First-principles data

| crystal | space group | system | functional | remark | computed energy band gap [eV] | lab value |
|---|---|---|---|---|---|---|
| PbZnSe2 | I4/mcm | - | HSEsol | doubtful: the step to a band edge, which was taken from another method's bands, may not hold here | 0.00 | - |
| beta-tridymite silicon(IV) oxide | #194 | +0.8% (10-10) biaxial strain | HSE06@PBE | - | 7.15 | unstrained SiO2 (phase not stated): band gap 9.0 eV (indirect) |
| MoReS2Se2 | - | sheet, in-plane ε_xx = ε_yy = +0.75% | DFT (PBEsol) | - | 0.00 | - |
| monoclinic ordered Sn0.5Ge0.5S0.25Se0.75 | #6 | sheared by +1.8% between the [010] and [001] axes | GW (G0W0 from PBE) | - | 0.85 | - |